Simulation summary

r²SCAN gives MgHgS₂ in Pna2₁, #33 a quadrupole coupling size (Hg) of 9.67 MHz and a highest NQR line (Hg) of 5.49 MHz.
r²SCAN with HSE06 band edges predicts that a Hf-on-Zr substitution (Hf_Zr) in zirconium tetrafluoride in P2₁/c, #14 (in the growth limit that most favours this defect) has a formation energy with Fermi level in mid gap of -0.03 eV.
HSE06 + spin-orbit coupling predicts that holes in Sb2SeS2 in C2/m has a highest power factor over relaxation time (300 K) of 8.5 ×10¹⁰ W/(m K² s).
r²SCAN gives the 197Au Mössbauer parameters of cesium auride in Cmcm, #63 a quadrupole splitting (Au) of 2.13 mm/s, a field gradient Vzz (Au) of 18.8 ×10²¹ V/m² and a field gradient's asymmetry (Au) of 0.65.
r²SCAN gives Na₃SbO₃ in I4̄3m, #217 (remark: signs depend on the cell's orientation) a second-harmonic coefficient (d14) of -0.29 pm/V.
r²SCAN predicts that NiPd₂Pt₆ in C2/m, #12 has a quadrupole coupling size (Pd) of 18.6 MHz and a highest NQR line (Pd) of 5.10 MHz.
r²SCAN + spin-orbit coupling gives RbBa₄Sb₃O in I4/mcm, #140 (remark: The undoped crystal's own electrons and holes change the coefficient by 10 μV/K or more up to 10¹⁸ per cm³ at 900 K, and the second set's often at heavier doping and lower temperature too. Those values hang on the gap, and on giving electrons and holes the same relaxation time. r2SCAN usually makes a gap too narrow. HSE06 gives these bands a gap of 1.51 eV) a undoped Seebeck coefficient with scattering by density of states (600 K) of 92 μV/K.
HSE06 gives a missing O atom next to a Si-on-Al substitution (v_O–Si_Al) in θ-alumina (remark: Si_Al–v_O(+3) is lower with its parts further apart) a transition level above valence band (+3/+1) of 2.54 eV and a transition level below conduction band (+3/+1) of 4.03 eV.
r²SCAN with HSE06 band edges gives Hf on Nb's site in KNb3O8 in Cmcm (site 4c at 0 0.76 0.25) a transition level above valence band (0/-1) of 1.25 eV and a transition level below conduction band (0/-1) of 2.87 eV.
r²SCAN gives the 197Au Mössbauer parameters of Cu₅Au in Cmmm, #65 a quadrupole splitting (Au) of -0.07 mm/s.
r²SCAN+rVV10 gives Na₃IrCl₇ in Cm, #8 a distance to the valence top of the other spin of 0.17 eV.
r²SCAN + spin-orbit coupling gives CoRh₂Ir in I4/mmm, #139 an orbital moments (spins along [014], Co) of 0.068 μB and an orbital moments (spins along [014], Rh) of 0.006 μB.
r²SCAN+rVV10 gives I-42d ZnSnSb2(101) on I-42d AgAlTe2(101), fit 2 (remark: this method missed its lab check) a valence offset (film less substrate) of 0.51 eV.
r²SCAN predicts that the 193Ir Mössbauer parameters of YIrB in P6̄m2, #187 has a quadrupole splitting (Ir) of -1.20 mm/s, a field gradient Vzz (Ir) of -7.79 ×10²¹ V/m² and a field gradient's asymmetry (Ir) of 0.00.
r²SCAN + spin-orbit coupling predicts that MnPt₁₂Cu₃ in P4/mmm, #123 has a magnetic anisotropy constant of -1.50 MJ/m³ and a magnetic anisotropy energy of -2.2 meV per magnetic atom.
r²SCAN gives Er₂Au₂In in P4/mbm, #127 a colour CIELAB (b*) of 8.
HSE06 + spin-orbit coupling predicts that AsSe₂ in C2/m, #12 has a undoped Seebeck coefficient (best conducting, 900 K) of 58 μV/K.
r²SCAN with HSE06 band edges predicts that interstitial O in CeHf3O8 in P-1 has a transition level above valence band (+2/+1) of 0.69 eV.
r²SCAN + spin-orbit coupling predicts that Y₃FeC₃ in Cmcm, #63 has an orbital moments (spins along a, Fe) of 0.032 μB.
r²SCAN + spin-orbit coupling predicts that VMn₂Al₃ in P4mm, #99 has a magnetic anisotropy constant of -0.33 MJ/m³ and a magnetic anisotropy energy of -0.058 meV per magnetic atom.
r²SCAN with HSE06 band edges gives a W-on-Nb substitution (W_Nb) in 1:2 ordered perovskite barium magnesium niobate (remark: further charges may be stable) a transition level above valence band (+1/0) of 3.59 eV and a transition level below conduction band (+1/0) of 0.68 eV.
r²SCAN predicts that SrIrPdSn₂ in P4/nmm, #129 has a quadrupole coupling size (Ir) of 39.0 MHz and a highest NQR line (Ir) of 19.5 MHz.
r²SCAN gives BaPt2ZnIn in I-4m2 a field gradient Vzz (Pt) of -17.7 ×10²¹ V/m² and a field gradient's asymmetry (Pt) of 0.32.
r²SCAN predicts that Nb14WFe in P4/mmm has a mean spins by Hirshfeld partitioning (Fe) of 2.26 μB.